First-principles data

Task: estimate the MACE-MPA-0 (machine-learned potential) result for Mn5SeTe4 (space group #119) (remark: not the ground state; without LO-TO splitting).
Answer: highest optical phonon frequency at Γ 188 cm⁻¹

Task: estimate the GGA-PBEsol result for Mg3YLu2Pd2Au (space group Amm2).
Answer: calculated band gap 0.00 eV

Task: estimate the RPA@r2SCAN result for Nb2CSe2 (space group #166) (started as C2/m).
Answer: total-energy difference E − E_P-3m1 2.68 meV per atom

Q: What does r²SCAN give for Ag5CuLa4 (space group #38)?
A: The Debye temperature ΘD from the average sound velocity is 150.8 K.

Q: What does DFT-LDA give for CdAu5 (space group #189)?
A: The atomic volume is 17.1 Å3/atom.

Q: What does PET-MAD-S 1.6 (machine-learned potential) give for Ag2FeLa4 (space group #12) (at 6 GPa)?
A: The atomic volume is 24.0 Å3/atom.

Task: estimate the HSE06+D3(BJ) result for C6H3F3 (space group C2/c) (at 4.5 GPa) (remark: doubtful).
Answer: harmonic average of the effective mass of holes over crystal directions 3.599 m_e

Task: estimate the r²SCAN result for Sn2Zr (space group #141).
Answer: volumetric mass density 7.764 g cm⁻³, mean nearest-neighbour distance 2.951 Å, unit-cell edge length a 4.135 Å, length of lattice vector c 32.89 Å and average Sn-site bond length (12 nearest neighbors) 3.281 Å

Q: What does PET-OMAD-S (machine-learned potential) give for Ga7Ge5 (space group #8) (remark: doubtful)?
A: The E_form is 0.08 eV/atom.

Q: What does GGA-PBEsol give for SnCuNi2 (space group #38)?
A: The DOS within ~0.2 eV of EF is 0.615 states/eV per atom.

Q: What does vdW-DF2 give for TiNbMoCu (space group Pmmm) (+1.5% biaxial strain in the (001) plane, other dimensions held)?
A: The DOS within ~0.4 eV of EF is 0.991 states/eV per atom, the strain energy is 6.512 meV per atom and the direction-averaged in-plane stress σip (positive for tension) is 4.252 GPa.

Task: estimate the r²SCAN result for BiAlO3 (space group #12) (on the lattice of ScBiO3).
Answer: harmonic average of the effective mass of holes over crystal directions 1.989 m_e

Q: What does r²SCAN give for IrPtRh4Ni2Al8 (space group Imm2)?
A: The volumetric mass density is 8.964 g cm⁻³, the mean nearest-neighbour distance is 2.549 Å, the unit-cell edge length a is 5.819 Å, the b is 8.479 Å, the length of lattice vector c is 8.502 Å and the average Pt-site bond length (8 nearest neighbors) is 2.594 Å.

Q: What does rVV10 give for TaSe5 (space group #63)?
A: The E_form is -0.32 eV/atom.

Q: What does r²SCAN give for NiLaSb (space group #194) (+1.2% biaxial strain in the (10-10) plane)?
A: The atomic volume is 24.1 Å3/atom.

Task: estimate the MACE-MPA-0 (machine-learned potential) result for Hf2Pt2Co2ZnGa (space group P-4m2) (at 4.5 GPa).
Answer: atomic volume 14.8 Å3/atom